DFT results

Formula	Symmetry	System	Functional	Remark	Result
KAgF6 (potassium silver fluoride)	R-3m, No. 166	(11-20) facet, d_slab = 3.8 Å	HSE06 hybrid DFT	-	EA 7.42 eV
RhTe6I3	R-3c, No. 167	Ni_Rh center, 1 of 4 replaced	r²SCAN+rVV10	-	substitution energy E_sub 1.51 eV
HfRh6Al5	C2/m	neutral Hf-on-Al antisite (site 2 of 3), 36-atom cell	optB86b-vdW	-	electronic density of states near the Fermi level (within about 0.4 eV) 0.440 states/eV per atom
Fr2LiInCl6 (francium lithium indium chloride)	Fm-3m, No. 225	neutral v_Li center, relative to the pure elements, supercell of 40 atoms	DFT (PBEsol)	-	energy of formation 4.29 eV
K2Al2SeSTe2	C2, No. 5	-	DFT (PBEsol)	-	mean electronic dielectric constant ε∞ 5.039; long-wavelength refractive index n∞ averaged over polarisation directions 2.245
Ti2RhSi2	P4/mbm	(100) surface, 9.1 Å film	HSE06 hybrid DFT	-	computed Eg 0.00 eV
TiNbCN	I41md, No. 109	-	SevenNet-0 (machine-learned potential)	without LO-TO splitting	highest Γ-point phonon frequency 611 1/cm
BaAu3Ge (barium gold germanide)	C2/m, No. 12	As_Ge center, 1 of 6 replaced	DFT (PBEsol)	-	a-axis length 9.034 Å; b lattice parameter 9.061 Å; lattice parameter c 5.529 Å; mean dopant–neighbour distance over the 5 closest atoms 2.606 Å; atomic volume change ΔΩ/Ω0 -0.189 %
2H-YCuO2	P63/mmc, No. 194	Pb_Y center, 1 of 8 replaced	r2SCAN meta-GGA	-	a-axis length 3.550 Å; lattice parameter c 11.39 Å; mean dopant–neighbour distance over the 6 closest atoms 2.414 Å; atomic volume change ΔΩ/Ω0 1.495 %
SnGe4S2Se3	R3m, No. 160	neutral v_Ge center (site 2 of 4), 40-atom simulation cell	HSE06 hybrid DFT	-	computed width of the largest electronic gap close to EF 0.254 eV; computed ε(lowest unoccupied) − ε(highest occupied) 0.000 eV
SiC2N4	Pn-3m, No. 224	Cd_Si center, 1 of 4 replaced	DFT (PBEsol)	-	computed width of the largest electronic gap close to EF 4.051 eV; computed ε(lowest unoccupied) − ε(highest occupied) 0.000 eV
CrRh2Sn intermetallic	I4/mmm, No. 139	neutral v_Sn center, 32-atom simulation cell	DFT (PBEsol)	doubtful: the average over energy may be far from the value at the Fermi level itself, and can even change the other way	electronic density of states near the Fermi level (within about 0.4 eV) 0.777 states/eV per atom
SrRu2IrGa4 intermetallic	R-3m, No. 166	neutral Ru_Sr center, relative to the pure elements, supercell of 32 atoms	DFT (PBEsol)	-	energy of formation 3.85 eV
YCoGa5 intermetallic	P4/mmm, No. 123	-	r2SCAN meta-GGA	-	electronic density of states near the Fermi level (within about 0.4 eV) 0.306 states/eV per atom
Nb4VW3 intermetallic	Cmmm, No. 65	-	DFT (PBEsol)	-	electronic density of states near the Fermi level (within about 0.4 eV) 0.949 states/eV per atom; Hill shear modulus 58.51 GPa; E_Hill 161.9 GPa; highest phonon frequency at q = 0 for the cell used in the calculation 272.8 1/cm; mixing energy relative to V5W3 and Nb5W3 in the Cmmm structure 27.20 meV per atom; νH 0.383
NbAu2 intermetallic	P6/mmm, No. 191	Zr_Au center, Zr doping level: 3.12%	HSE06 hybrid DFT	-	electronic density of states near the Fermi level (within about 0.4 eV) 0.317 states/eV per atom
Pd2In3 intermetallic	P-3m1, No. 164	(11-20) facet, d_slab = 4.5 Å	HSE06 hybrid DFT	doubtful	electronic density of states near the Fermi level (within about 0.2 eV) 0.293 states/eV per atom
CoAl2Si2 (cobalt aluminum silicide)	C2/m, No. 12	(010) facet, d_slab = 3.7 Å	DFT (PBEsol)	-	electronic density of states near the Fermi level (within about 0.2 eV) 0.655 states/eV per atom
thortveitite-type In2Si2O7	-	As_O center (site 3 of 3), 1 of 28 replaced	DFT (PBEsol)	-	net magnetic moment of the simulation cell (spin only) 1 μ_B; maximum local spin moment 0.299 μ_B
thortveitite-type Ca2As2O7	-	Sn_As center, 1 of 6 replaced	WC	-	net magnetic moment of the simulation cell (spin only) 1 μ_B; maximum local spin moment 0.672 μ_B
CdIn2O4 (cadmium indium oxide)	I41/amd, No. 141	-	Hartree-Fock	-	computed width of the largest electronic gap close to EF 10.73 eV; computed ε(lowest unoccupied) − ε(highest occupied) 10.73 eV
PdSnSe4 (palladium tin selenide)	-	neutral v_Sn center in a sheet, 36-atom simulation cell	HSE06 hybrid DFT	-	computed width of the largest electronic gap close to EF 0.747 eV; computed ε(lowest unoccupied) − ε(highest occupied) 0.747 eV
Co2RhPd12 intermetallic	C2/m, No. 12	-	r2SCAN meta-GGA	-	mean nearest-neighbour (NN) distance of rhodium for a coordination number of 12 2.694 Å; mean nearest-neighbour (NN) distance of cobalt for a coordination number of 12 2.686 Å
Sr2CaPbSe4 (strontium calcium lead selenide)	P2/m, No. 10	Al_Pb center, 1 of 4 replaced	r2SCAN meta-GGA	-	a-axis length 7.503 Å; b lattice parameter 4.335 Å; lattice parameter c 7.534 Å; mean dopant–neighbour distance over the 6 closest atoms 2.908 Å; atomic volume change ΔΩ/Ω0 -1.951 %